DFT results

Compound & Space group & Method & Result \\
\hline
Ca$_{3}$La$_{2}$Ir$_{2}$ & No. 12 & r2SCAN meta-GGA & electrons per atom (filled shells, La 5d) 2.4; band centre from the Fermi level (filled shells, La 5d) -2.14 eV; electrons per atom (filled shells, La 4f) 0.2; band centre from the Fermi level (filled shells, La 4f) -2.24 eV; electrons per atom (filled shells, Ir 5d) 8.3; band centre from the Fermi level (filled shells, Ir 5d) -2.45 eV \\
Ba$_{2}$Pt$_{4}$In$_{3}$Sn & No. 115 & r2SCAN meta-GGA & electrons per atom (filled shells, In 5p) 2.1; band centre from the Fermi level (filled shells, In 5p) -2.98 eV; electrons per atom (filled shells, Sn 5s) 1.5; band centre from the Fermi level (filled shells, Sn 5s) -7.36 eV; electrons per atom (filled shells, Sn 5p) 2.8; band centre from the Fermi level (filled shells, Sn 5p) -2.96 eV \\
Mg$_{2}$CoIn$_{3}$ & No. 194 & r2SCAN meta-GGA & electrons per atom (filled shells, Co 3d) 8.0; band centre from the Fermi level (filled shells, Co 3d) -1.64 eV; electrons per atom (filled shells, In 5s) 1.2; band centre from the Fermi level (filled shells, In 5s) -5.83 eV; electrons per atom (filled shells, In 5p) 2.7; band centre from the Fermi level (filled shells, In 5p) -3.40 eV \\
RaCuScS$_{3}$ & No. 63 & r2SCAN meta-GGA & electrons per atom (filled shells, Cu 3d) 9.7; band centre from the valence band top (filled shells, Cu 3d) -2.02 eV; electrons per atom (filled shells, Sc 3d) 1.7; electrons per atom (filled shells, S 3p) 5.1; band centre from the valence band top (filled shells, S 3p) -3.11 eV \\
Cs2SrCd2O4 & C2/m & r2SCAN meta-GGA & electrons per atom (filled shells, Cs 5p) 5.9; band centre from the valence band top (filled shells, Cs 5p) -7.82 eV; electrons per atom (filled shells, Cd 4d) 9.9; band centre from the valence band top (filled shells, Cd 4d) -6.89 eV; electrons per atom (filled shells, O 2p) 5.3; band centre from the valence band top (filled shells, O 2p) -1.16 eV \\
AgF & No. 194 & r2SCAN meta-GGA & electrons per atom (filled shells, Ag 4d) 9.9; band centre from the valence band top (filled shells, Ag 4d) -1.29 eV; electrons per atom (filled shells, F 2p) 5.7; band centre from the valence band top (filled shells, F 2p) -4.13 eV \\
C$_{14}$H$_{18}$HgI$_{2}$N$_{2}$ & No. 2 & r2SCAN+rVV10 & electrons per atom (filled shells, N 2p) 3.4; band centre from the valence band top (filled shells, N 2p) -3.93 eV; electrons per atom (filled shells, H 1s) 0.7; band centre from the valence band top (filled shells, H 1s) -4.96 eV; electrons per atom (filled shells, Hg 5d) 9.9; band centre from the valence band top (filled shells, Hg 5d) -5.51 eV \\
Co(H$_{2}$PO$_{2}$)Cl·H$_{2}$O & No. 61 & r2SCAN+U+rVV10 & electrons per atom (filled shells, Co 3d) 7.2; band centre from the valence band top (filled shells, Co 3d) -2.28 eV; electrons per atom (filled shells, H 1s) 0.7; band centre from the valence band top (filled shells, H 1s) -5.53 eV; electrons per atom (filled shells, P 3p) 1.9; band centre from the valence band top (filled shells, P 3p) -5.65 eV \\